Computed values

According to HSE06, the complex formed by a F substitutional on O and a P substitutional on Si in sinoite (N₂OSi₂) (spin-1/2 center with charge -1 and roughly C1 symmetry) (remark: this charge is never the stable one) has a total spin-up minus spin-down population of the F atoms of 0.00 electrons, a total spin-up minus spin-down population of the N atoms of 0.27 electrons, a total spin-up minus spin-down population of the O atoms of 0.09 electrons, a total spin-up minus spin-down population of the P atoms of 0.44 electrons and a total spin-up minus spin-down population of the Si atoms of 0.21 electrons.
At the PBEsol on HSE06 geometries level, the complex formed by a F substitutional on O and an Y substitutional on Zr in hafnium zirconium oxide (HfZrO₄) [Pc, monoclinic] (polar orthorhombic phase, alternating Hf/Zr (001) layers, charge state -1, S = 1/2, O site coordinated by 1 Hf and 2 Zr (average distance 2.11 Å), approximately C1 symmetry) (remark: this charge is never the stable one) shows a total spin-up minus spin-down population of the F atoms of 0.01 electrons, a total spin-up minus spin-down population of the Hf atoms of 0.14 electrons, a total spin-up minus spin-down population of the O atoms of 0.30 electrons, a total spin-up minus spin-down population of the Y atoms of 0.00 electrons and a total spin-up minus spin-down population of the Zr atoms of 0.55 electrons.
At the r2SCAN on HSE06 geometries level, the complex formed by a F substitutional on O and a Zr substitutional on Hf in monoclinic HfO₂ (net charge 0, electron spin 1/2, host O site with 3 bonds to Hf averaging 2.08 Å, symmetry close to C1) shows a total spin-up minus spin-down population of the F atoms of 0.05 electrons, a total spin-up minus spin-down population of the Hf atoms of 0.21 electrons, a total spin-up minus spin-down population of the O atoms of 0.26 electrons and a total spin-up minus spin-down population of the Zr atoms of 0.47 electrons.
At the DD-PBE0 on HSE06 geometries level, the complex formed by a F substitutional on N and a Li substitutional on Ga in gallium nitride (GaN) (spin-1/2 center with charge +1, near-Cs symmetry) shows a total spin-up minus spin-down population of the F atoms of 0.00 electrons, a total spin-up minus spin-down population of the Ga atoms of -0.01 electrons, a total spin-up minus spin-down population of the Li atoms of 0.02 electrons and a total spin-up minus spin-down population of the N atoms of 0.99 electrons.